Computed values

ruthenium metal (Ru), (0001) thin film, about 9 Å thick, with Ni for the outermost Ru / PBE / workfunction: 4.78 eV
NiAs-type vanadium phosphide(101̄0) surface, 10.7 Å film / PBE / workfunction: 4.73 eV
B2 IrAl(110) surface [Pm3̄m, no. 221], 8.4 Å film / PBE / workfunction: 5.15 eV
ordered Hg₀.₅Cd₀.₅(112̄0) surface [R3̄m, no. 166], 10.6 Å film / PBE / workfunction: 4.04 eV
tin antimonide (SnSb), (100) thin film, about 9 Å thick / PBE / workfunction: 4.28 eV
rock-salt yttrium mononitride(110) surface, 15.6 Å film / PBEsol / workfunction: 2.77 eV
RuNiAl₃(110) surface [I4mm, no. 107], 6.5 Å film / r2SCAN / workfunction: 4.68 eV
bcc iron(110) surface, 17.7 Å film / PBEsol / workfunction: 4.96 eV [lab value: work function = 5.05 eV (bcc, single crystal, (110) face)]
Pt2Mo-type VNi₂(100) surface, 6.2 Å film / LDA / workfunction: 4.60 eV
LaSb2 [Cmce], (110) surface, 6.6 Å film / PBEsol / workfunction: 3.77 eV
Ti₂ZrCN₂(112̄0) surface [P3m1, no. 156], 4.6 Å film / r2SCAN / workfunction: 3.33 eV
indium(III) antimonide (InSb), (110) thin film, about 9 Å thick, with N for the outermost Sb / PBE+D3(BJ) / workfunction: 4.62 eV
TiZrCN(110) surface [P4/mmm, no. 123], 11.2 Å film / r2SCAN / workfunction: 3.03 eV
Ti₃CN₂(010) surface [Immm, no. 71], 4.2 Å film / LDA / workfunction: 3.32 eV
PtNiAl3 [P3m1], (11-20) surface, 8.2 Å film / LDA / workfunction: 4.92 eV
LiAu3 [Pm-3m], (111) surface, 4.6 Å film / PBEsol / workfunction: 4.95 eV
Ag [Fm-3m], (111) surface, 4.8 Å film / PBE / workfunction: 4.55 eV [lab value: work function = 4.6 eV (single crystal, (111) face, UPS secondary electron cutoff)]
Si4CGe3 [Cm], (010) surface, 9.2 Å film / PBEsol / workfunction: 4.85 eV
PtPdCu2 [C2/m], (010) surface, 5.5 Å film / PBE / workfunction: 4.90 eV
hcp yttrium(112̄0) surface [P6₃/mmc, no. 194], 5.4 Å film / rev-vdW-DF2 / workfunction: 3.07 eV [lab value: Y (hcp, P63/mmc): work function = 3.1 eV (polycrystal)]
CsCl-type LiAg [Pm-3m], (110) surface, 8.9 Å film / PW91 / workfunction: 3.41 eV
CsCl-type cobalt aluminide(110) surface, 5.9 Å film / LDA / workfunction: 5.10 eV
Si₃CSn₂(010) surface [Imm2, no. 44], 11.8 Å film / PBE / workfunction: 4.35 eV
TaWMoS₆ [Cm, no. 8], nanosheet, 1 layer / rVV10 / workfunction: 5.87 eV